DFT-r2SCAN predicts that the Pb_Cu defect in 3R-copper aluminum oxide (Pb doping level: 11.1%) has a net spin magnetization integrated over the cell of 0.930 Bohr magnetons and a largest atomic spin magnetic moment of 0.073 Bohr magnetons.

DFT-HSE06 gives Al₂Ga₃N₂P₃ (I4̄m2, #119) a m_e* of 0.19 m₀.

DFT-PBEsol predicts that the Ni₇Co₂ (112̄0) surface (P3̄1m, #162) (d_slab = 4.2 Å) has a net magnetization of 0.95 μB per atom.

DFT-PBEsol predicts that the S_N defect (site 1 of 3) in Ti₇ZrN₈ (Cmmm, #65) (substituted fraction x = 1/16) has a DOS within ~0.4 eV of E_F of 0.411 states/eV per atom.